Simulation summary

| Formula | Space group | Method | 400–700 nm absorption cross section per volume of a sphere in water in the small-particle limit [μm²/μm³] | 700–1350 nm absorption cross section per volume of a sphere in water in the small-particle limit [μm²/μm³] |
|---|---|---|---|---|
| Ni5GaBi | P4/mmm | r2SCAN | 20 | 3.3 |
| rhombohedral YIn3Te4 | No. 166 | r²SCAN+rVV10 | 6.9 | 5.0 |